First-principles data

crystal	symmetry	system	functional	nearest-neighbour I–Ge distance, charge state +1 [angstrom]	I dopant offset from the lattice site at q = +1 [angstrom]
triclinic Ge₄Se₃S	#2	substitutional iodine impurity at the sulfur site, alloy with an ordered atomic arrangement	r²SCAN+rVV10	2.81	0.04